DFT results

compound	space group	system	experimental value	method	result
LiNi3O4	Immm	-	-	r2SCAN+U	E_f -1.36 eV atom⁻¹
Mg3ZnS4	P-43m	-	-	HSE06	net magnetic moment μ 0.00 Bohr magnetons per atom
KPrSiSe4	P2_1	-	KPrSiSe4 (monoclinic): density = 4.357 g/cm³ (single crystal, calculated from X-ray cell)	r2SCAN	mass per unit volume 4.22 g/cm³; energy above the convex hull of competing phases -43 meV/atom
CdMn4Se5	I-4	-	-	r2SCAN+rVV10	min(E_non-FM) − EFM -114 meV per magnetic atom
MoGaB	Pmma	-	-	r2SCAN	mass per unit volume 7.54 g/cm³; energy above the convex hull of competing phases 149 meV/atom; cohesive energy 5.10 eV atom⁻¹; electronic density of states at the Fermi level N(EF) 0.47 per eV per atom
Cs2FeO(AsO4)	Ama2	-	-	r2SCAN+U	cell volume per atom 20.8 Å³/atom
iron(II) fluoride (FeF2)	I4_1/amd	-	FeF2 (body-centred tetragonal, P42/mnm): Curie-Weiss temperature = -117 K	r2SCAN linear response	Weiss temperature from linear-response exchange parameters -353 K
ordered Mg0.25Zn0.75Se	P-4m2	-	-	an optimally tuned hybrid with spin-orbit coupling	calculated E_gap 3.36 eV
YMg2Al	Cmcm	-	-	PBE	cell volume per atom 23.4 Å³/atom
InSbTe3	R3m	-	-	HSE06+D3	calculated E_gap 0.07 eV
CoRuBr6	C2	-	-	r2SCAN+U+rVV10	mass per unit volume 4.98 g/cm³; energy above the convex hull of competing phases -8 meV/atom
RbCoCl3	P4/mmm	transition: Néel	-	PBE+U linear response, mean field	linear-response MFA antiferromagnetic transition temperature T_N 308 K
LiCr2O4	C2/m	-	-	PBE+U	E_f -2.19 eV atom⁻¹
Fe4Ni4C	I4/mmm	-	-	r2SCAN	cell volume per atom 10.7 Å³/atom
SrLaScO4	Aem2	non-spin-polarized	-	PBE	cell volume per atom 15.0 Å³/atom
Mg3MnH7	P6_3/mmc	-	-	r2SCAN	cell volume per atom 8.7 Å³/atom